Q: What does HSE06 on r2SCAN+rVV10 geometries give for perovskite SrHfO3 with 2 Y for Hf and 1 O vacancy in 8 formula units (lowest arrangement found, stress-free, space group Pm) (remark: not checked against measurements)?
A: The calculated energy band gap is 4.2 eV.

Task: estimate the HSE06 on r2SCAN+rVV10 geometries result for tetragonal Hf0.5Zr0.5O2 in P42/nmc with Gd at 12.5% and Si at 6.25% of the cation sites and O vacancies at 3.12% of the O sites for charge neutrality (fully relaxed Hf13Zr13Gd4Si2O62 supercell, one special quasi-random structure) (remark: not checked against measurements; the tetragonal cell is distorted, and is tetragonal only on average; 4f levels left out).
Answer: calculated energy band gap (counting any defect levels) 5.6 eV